Simulation summary

Formula & Space group & experimental value & Method & Bulk modulus [GPa] \\
\hline
altaite (lead monotelluride) & - & bulk modulus = 38.9 GPa (6-coordinated) & PET-OMat-S (machine-learned potential) & 37 \\
Rb & Im-3m & bulk modulus = 2.6 GPa (cubic, 298 K) & PBE+D4 & 3 \\